Simulation summary

Q: What does r²SCAN give for the (102) surface of TmPtGa5 (space group P4/mmm)?
A: The electron work function is 4.17 eV.

Task: estimate the r²SCAN result for the (101) facet of ScNiGe (space group Pnma) (spin polarisation off).
Answer: electron work function 3.47 eV

Q: What does r²SCAN give for the (031) facet of Zr2Ti3Ge4 (space group Pnma)?
A: The electron work function is 4.21 eV.

Task: estimate the r²SCAN result for the (001) surface of LaNiAl6 (space group P4/mmm) (no spin).
Answer: electron work function 3.24 eV